Simulation summary

formula; space group; case; method; result
Ga3Ni2Li2; R3m, rhombohedral; -; r2SCAN; cell volume per atom 12.5 Å^3/atom
Ca8O7(O2); Immm; (103) surface; r2SCAN+rVV10; surface energy 1.37 J/m^2
Mg17Rb2Te18; Cmm2, orthorhombic; -; r2SCAN+rVV10; cell volume per atom 34.1 Å^3/atom
As2Te3; Pnn2, orthorhombic; -; r2SCAN+rVV10; total magnetic moment per atom 0.00 μ_B/atom
Cu3Co4Hf4Mg3Sb7; Imm2, orthorhombic; -; r2SCAN; ΔEf -0.51 eV/atom
CrAg2O2; P-3m1, trigonal; neutral vacancy on the O sublattice (V_O), O-rich; r2SCAN; formation enthalpy 4.30 eV
LiMg31O32; Pm-3m; -; r2SCAN; B0 164 GPa
In2W15Ta2Sb; Amm2, orthorhombic; -; r2SCAN; "crystal density 16.29 g/cm3; energy above the lowest-energy combination of other phases 95 meV per atom; cohesive energy Ec 7.11 eV/atom; density of states at the Fermi energy 0.45 per eV per atom"
MnGa3Nb12O35F; P1; -; r2SCAN; B0 99 GPa
Cu4ThLi; Cmmm, orthorhombic; -; r2SCAN; cell volume per atom 15.5 Å^3/atom
BaRu(SO4)2; P-3; -; HSE06; cell volume per atom 13.5 Å^3/atom
ordered NiIn0.5Ga0.5; P6_3/mmc, hexagonal; -; r2SCAN; "G 70 GPa; Young modulus 179 GPa"